Calculated properties

Ag2CdSnTe4 in I-42m by r²SCAN -> modulus of elasticity in shear 13 GPa, elastic modulus (E) 36 GPa
AgCu₂SbS₄ in I4̄2m by r²SCAN -> magnetic moment per atom 0.0 μB per atom
IrWO₆ in P2₁/c by r2SCAN, for the best-conducting or the mean polarisation (remark: above a zero of ε1 at 0.46 eV that is too damped to count) -> Epl of the lowest plasmon mode (best-conducting or average polarization) 1.56 eV
K3Ni2O4 in Cmcm, temperature: 300 by Boltzmann equation in PET-OMat, on a structure that the potential relaxed and DFT didn't -> mean relative phonon linewidth at 300 K (BTE, machine-learning potential) 3.00 %, fractional contribution of the wave-like channel to κph at T = 300 K from the BTE using a machine-learning potential (MLP) 15.00 %, MLIP-BTE ratio of four-phonon to total scattering for heat-conducting modes at T = 300 K 13.0 %, phonon mean free path at 50% cumulative lattice thermal conductivity at 300 K (BTE, machine-learning potential) 6.3 nm
Sc4P3S in Cmmm by linear response in r2SCAN -> electron-phonon coupling strength 0.18
In₂GeS in I4̄2d by r²SCAN -> cell volume per atom 28 Å³/atom
Sc₃PtCu₂ in P3̄m1 by r²SCAN -> density 7.36 g/cm³, decomposition energy (negative if stable) 0 meV atom⁻¹, cohesive energy per atom 4.91 eV/atom, DOS(EF) 0.61 per eV per atom
CaY₂BeO₅ in Pna2₁ by HSE06 -> phonon thermal conductivity along a at 300 K from the BTE with HSE06 force constants 2.31 W m-1 K-1, lattice thermal conductivity κb at 300 K from HSE06 BTE calculations 2.04 W m-1 K-1, HSE06 κph(300 K) along the crystallographic c axis from the Peierls–Boltzmann equation 2.18 W m-1 K-1, phonon mean-free-path at a normalised accumulated thermal conductivity of 0.5 at 300 K (Peierls–Boltzmann equation, HSE06) 16.5 nm, average isotopically pure lattice thermal conductivity at 300 K (BTE, HSE06) 2.19 W m-1 K-1, relative contribution of four-phonon processes to the scattering of heat-carrying modes at 300 K, from the Boltzmann transport equation with HSE06 11.7 %
SnV2O6 in P42/mnm by r²SCAN -> cell volume per atom 11 Å³/atom
InAl₃N₄ in Cm by r2SCANh (remark: without LO-TO splitting) -> ω_max(Γ) 751 cm^-1
Tm₄S₃ in Cmmm, (201) slab by r²SCAN -> work function 2.6 eV
Ba₄Nb₂WO₁₂ in R3̄m by r2SCAN with the gap of HSE06, with independent particles -> 532 nm k value of the film 0.00, index of refraction of the film at 532 nm 2.20